DFT results

At the PBE0-D3(BJ)//ωB97X-D3(BJ) level, the gas-phase oxygen transfer Ru(C2H5)Cp(CO) + N2O → RuO(C2H5)Cp(CO) + N2 (remark: the same calculation in ωB97M-V missed its lab check on activation energies) shows an activation enthalpy ΔH‡ at 298 K for the singlet pathway from isolated reactants of 128.8 kJ mol⁻¹.
At the PW6B95-D3(BJ)//ωB97X-D3(BJ) level, the bimolecular gas-phase abstraction step SiH₃ + RuCl₄ → SiH₃Cl + RuCl₃ (remark: the same calculation in ωB97M-V missed its lab check on activation energies; a ground state's spin is unsure) shows a Δ‡H at 298 K (quartet path, vs. separated reactants) of -202.8 kJ mol⁻¹.